First-principles data

ScAlO3 in R32 | MACE-MPA-0+D3(BJ) (machine-learned potential) | ΔH_f: -3.43 eV per atom
Au-Ni compound AuNi in P4/nmm, tetragonal | MACE-MPA-0 (machine-learned potential) | volume per atom: 14.6 Å^3/atom
lead zinc hydride PbZnH4 in P4/mmm, tetragonal | AM05 (remark: doubtful: it relaxed to a cell whose proportions differ from the given one's by over 8%) | ΔH_f: 0.52 eV per atom
W-Pt-Ni compound W2PtNi in Pmmm, orthorhombic, +1.5% biaxial strain in the (001) plane | EAM (force field) | volume per atom: 15.4 Å^3/atom
InGa2B2As5 in I-4m2, tetragonal | PBE+D3(BJ) | ΔH_f: 0.07 eV per atom
KLaHfBiO6 in F-43m, cubic | PBE (remark: doubtful: it includes the strain energy of another functional's geometry) | ΔH_f: -2.21 eV per atom
Al3B5N8 in Imm2, orthorhombic, at 4.5 GPa | vdW-DF-C09 | m_e*: 0.81 m_e
Co2NCl in P3m1, trigonal | PET-OMat-S (machine-learned potential) (remark: without LO-TO splitting) | highest optical phonon frequency at Γ: 586 cm^-1
yttrium scandium indium nitride YScIn2N4 in R-3m, rhombohedral, -4.5% uniaxial strain along [11-20] | PBEsol | lowest q = 0 optical phonon frequency ν_opt (minus sign if imaginary): 76.64 cm^-1 | orientationally averaged electronic relative permittivity ε_r,∞: 8.935 | polarization-averaged long-wavelength refractive index: 2.989
strontium calcium nickel arsenide SrCaNi4As4 in C2/m, monoclinic | PBE (remark: doubtful: it includes the strain energy of another functional's geometry) | ΔH_f: -0.63 eV per atom
cerium palladium silicide CePd2Si2 in I4/mmm, tetragonal, -1.6% biaxial strain in the (001) plane | PET-OMat-S (machine-learned potential) | E_strained − E_unstrained: 3.817 meV/atom | avg. in-plane stress (+ = tension): -2.321 GPa
zirconium titanium nitride ZrTiN2 in R-3m, rhombohedral | PBE | volume per atom: 10.9 Å^3/atom
gallium scandium oxide GaScO3 in I4/mcm, tetragonal | PBE (remark: without LO-TO splitting) | highest optical phonon frequency at Γ: 957 cm^-1
magnesium zinc cadmium oxide MgZn3Cd2O6 in Cm, monoclinic, +2% biaxial strain in the (100) plane | PW91 | m_e*: 0.13 m_e
Ni20B6Sn3 in Fm-3m, cubic, -3% uniaxial strain along [111] | r2SCAN | calculated band gap: 0.00 eV
lead zirconium titanium oxide Pb3Zr2TiO9 in Amm2, orthorhombic, at 6 GPa | PET-MAD-S 1.6 (machine-learned potential) | volume per atom: 13.4 Å^3/atom